Calculated properties

| Formula | Symmetry | Functional | High-frequency relative permittivity | n | Birefringence δ | R (below E_g) | Electronic part of the polarisability (α_el) [Å³ per formula unit] |
|---|---|---|---|---|---|---|---|
| Sc(NH3)Cl3 | P-1, #2 | HSE06 | 2.86 | 1.69 | 0.083 | 0.066 | 12.1 |